[r2SCAN+rVV10] β-Si3N4(10-10) slab whose bare face has undergone 4.5 (2 N → 3 O) substitutions per nm², lateral cell area of 1.32 nm² (remark: a rebuilt layer, which a real surface needn't reach; the slab may be too thin): mean Bader charge (added O bonded to 2 Si, with at least one of those over 0.6 Å above it) = -1.70 e, mean O-Si bond length (added O bonded to 2 Si, with at least one of those over 0.6 Å above it) = 1.619 Å
[r2SCAN+rVV10] Si(100)(2×1)-H, one H atop each dimer atom, etch step H2O2(g) → H2O (near the surface, with no covalent bond to it) + O (on the site's own Si and its neighbour Ge), with the surface's Si-Ge (the named bond) parted (the first reaction of H2O2 near the Si-Ge dimer bond of (*Ge)2(*GeH)SiH; Ge in place of three of the site's Si neighbours), lateral cell area of 1.18 nm²: O-O distance at the transition state (a bond that the reaction breaks) = 1.70 Å, lower bound on the transition state's imaginary frequency = 375 cm-1
[PBEsol ΔSCF on r2SCAN+rVV10 geometries] Ru(0001)-(1×1)-H with H in all fcc hollows, Si atom (in I3Si; bonded to 3 I, and to Ru of the surface) of reacted SiI4 (split into I3Si (on Ru) and I (on Ru)), adsorbed at a surface density of 0.99 × 10¹⁴ per cm² (remark: not checked against measurements; other products may be lower): core-level Si 2p3/2 binding-energy shift (relative to Si bonded to 4 I in gaseous SiI4, after adding the adsorbate-free surface's work function) = -2.79 eV
[r2SCAN+rVV10] amorphous SiO2 with 4.1 OH per 100 Å² of surface, reaction O-H* + Mo(cht)(CO)3 → O-Mo(CO)3(cht·H)* (Mo(cht)(CO)3 = tricarbonyl(cycloheptatriene)molybdenum), lateral cell area: 1.45 nm² (remark: this method missed its lab check on barriers; a lower path may exist; one patch of a glass that a learned potential made; the slab has a lower form): activation barrier (from the adsorbed state) = 1.20 eV, transition-state energy (relative to the separated reactants) = 0.05 eV